an O vacancy near the interface of SiO2 on Si0.5Ge0.5(001) strained to Si, 3.0 Å into the amorphous SiO2 from interface 2, at a site bonded to 2 Si by HISS (remark: one site in one model; shallow levels aren't counted) → stable charge across the gap of Si0.5Ge0.5 0.00 e